Mn2GeTe3 in R-3m | r2SCAN+rVV10 | computed E<sub>g</sub> 0.5 eV
Na<sub>3</sub>Rh<sub>7</sub>B<sub>6</sub> in F222 | DFT-r2SCAN | magnetic moment per atom 0.0 μB/atom
Rb<sub>2</sub>VO<sub>2</sub>(AsO<sub>4</sub>) in P2<sub>1</sub> | DFT-r2SCAN | incompressibility 17 GPa
rhombohedral perovskite cesium germanium tribromide | an optimally tuned hybrid (PBE-based, with a spin-orbit correction) | min. direct gap minus E<sub>g</sub> (optimally tuned hybrid DFT) 0.00 eV
Al2SiCN2 in P63mc | GW (G0W0 from r2SCAN) | computed E<sub>g</sub> 5.1 eV
Cs<sub>2</sub>KFeF<sub>6</sub> in Fm-3m | DFT-HSE06 | computed E<sub>g</sub> 5.3 eV
CsSb2Zn2 in I4/mmm | r2SCAN+rVV10 | D<sub>calc</sub> 5.68 g/cm³ | signed distance to the hull of all other phases (positive above) -16 meV per atom | cohesive energy 2.30 eV atom⁻¹ | N(E<sub>F</sub>) 0.21 per eV per atom
calcium borohydride in P-42m | DFT-r2SCAN | V/N 10 Å3/atom
NdFeNi<sub>3</sub>B in Cmmm | DFT-r2SCAN (remark: 4f moments left out) | largest local moment 2.43 Bohr magnetons | net magnetization 0.00 T | unsigned degree of spin polarisation at E<sub>F</sub> 0.0 % | energy gain of the FM state over the most stable alternative spin configuration -9 meV per magnetic atom
RuAsTe in P2<sub>1</sub>/c, start: r²SCAN | G0W0 from r2SCAN | smallest direct energy gap from single-shot GW with r²SCAN orbitals and eigenvalues 1.61 eV | E<sub>g</sub>,dir − E<sub>g</sub> (G0W0 on r2SCAN) 0.24 eV
ScMnP in P4/nmm | DFT-r2SCAN | largest local moment 3.14 Bohr magnetons | net magnetization 0.76 T | unsigned degree of spin polarisation at E<sub>F</sub> 57 % | energy gain of the FM state over the most stable alternative spin configuration 11 meV per magnetic atom
Cs2ThI3Cl3 in Pmn21 | DFT-r2SCAN | ΔH<sub>f</sub> -2.1 eV atom⁻¹
MgZn4Te5 in I-4 | DD-r2SCANH with spin-orbit coupling | computed E<sub>g</sub> 2.6 eV
Na<sub>3</sub>Pt in P6<sub>3</sub>/mcm | DFT-PBE | magnetic moment per atom 0.0 μB/atom
GdPd<sub>6</sub>Tl in Fm-3m | DFT-r2SCAN | magnetic moment per atom 0.9 μB/atom
vanadium antimonate in C2/c | a learned potential, which relaxed it where DFT didn't | MLIP-relaxed volume 13.25 Å3/atom | ΔE<sub>f</sub> (MLIP-only relaxation) -1.971 eV atom⁻¹ | E<sub>hull</sub> (ML potential only, no DFT relaxation) 136 meV per atom